Task: estimate the HSE06 result for a (001) slab of B-Ta2O5 (13.4 Å film).
Answer: electron affinity 5.3 eV
Measurements on Ta2O5 (phase not stated) find an electron affinity of 3.3 eV.

Q: What does r2SCAN give for a neutral Sc-on-Al antisite (site 1 of 2) in Sc4AgAl3 in Pmmm (32-atom cell, from the pure elements)?
A: The defect formation energy is 1.0 eV.

Q: What does LDA give for Ca7Ba2Se3Te6 in Cm, monoclinic?
A: The energy of formation is -1.8 eV per atom.

Task: estimate the HSE06 result for a neutral Ag interstitial in Mg3Y3AuAgCu in P3 (27-atom cell).
Answer: density of states within about 0.4 eV of the Fermi level 0.583 states/eV per atom

Task: estimate the MACE-MPA-0 (machine-learned potential) result for the (001) surface of HfTaSi in I4/mmm (14.5 Å film).
Answer: surface energy 1.8 J/m²

Task: estimate the r²SCAN+rVV10+SOC result for ordered Ba0.5Ca0.5ZnGa in P-3m1, trigonal.
Answer: density of states within about 0.4 eV of the Fermi level 0.444 states/eV per atom

Task: estimate the PBEsol result for Ga substituting for Nb in Nb2O5 in P-1 (1 in 8) (remark: doubtful: it relaxed to a cell whose proportions differ from the given one's by over 8%).
Answer: substitution energy 7.1 eV

Task: estimate the PBEsol result for a (110) film of Ti3V (about 11 Å thick, with Zr for the outermost Ti).
Answer: computed band gap 0.0 eV

Task: estimate the MACE-MPA-0 (machine-learned potential) result for an Au_Mg center in Sn2Mg in P-62m, hexagonal (1 in 12).
Answer: substitution energy -0.2 eV

Task: estimate the r²SCAN+SOC result for a Cu_Ag center (4-fold site) in Ag3PdBa2Sb4 in P-4m2, tetragonal (1 in 12).
Answer: density of states within about 0.4 eV of the Fermi level 0.406 states/eV per atom

Task: estimate the r2SCAN result for a (100) slab of Mo2Sb3 in C2/m, monoclinic (5.9 Å film).
Answer: mean distance to the nearest neighbour 2.726 Å, distance between the film's outermost nuclei 4.242 Å and shortest distance between two atoms 2.593 Å

Q: What does r²SCAN+rVV10 give for Al5Co2Ta in P2/m, monoclinic?
A: The density of states within about 0.4 eV of the Fermi level is 0.530 states/eV per atom.